First-principles data

Formula	Space group	System	Theory	Remark	Result	measured
BaSnN2C2S2Cl2	#6	-0.8% (001) biaxial strain	HSE06@PBE	doubtful: the step to a band edge, which was taken from another method's bands, may not hold here	calculated E_g (direct) 3.680 eV	-
Sn2Pb3Ge5	#119	-	SCAN	-	electronic DOS in a window of about ±0.2 eV centered on the Fermi energy 0.132 states/eV per atom	-
GeS	#186	-	DFT (LDA)	-	ΔH_f -0.18 eV atom⁻¹	GeS (Pnma): formation enthalpy = -69 kJ/mol (298 K)
3C-SiC	-	+2% [001] uniaxial strain, lateral dimensions fixed	HSE06@PBE	-	calculated E_g (direct) 5.711 eV	unstrained SiC (3C, F-43m): smallest direct gap = 6.0 eV (298 K)